Simulation summary

- Au8Ag3 (C2/m, #12): EAM (force field) bulk modulus K 154 GPa
- Pt8CuAg3Ga4 (Immm): DFT (r2SCAN) density 15.39 g/cm^3, average nearest-neighbor distance ⟨d_NN⟩ 2.670 Å, lattice parameter along the a axis 5.758 Å, b-axis length 7.237 Å, c lattice constant 11.53 Å, mean separation ⟨d⟩ between copper and its 12 closest neighbors 2.721 Å
- K4Ag3AuZr2S8 (C2): DFT (r2SCAN) (remark: doubtful: it includes the strain energy of another functional's geometry) formation enthalpy -1.16 eV/atom
- Y2PTe (11-20) (R-3m, #166), 6.1 Å thick layer: DFT (r2SCAN) workfunction 3.22 eV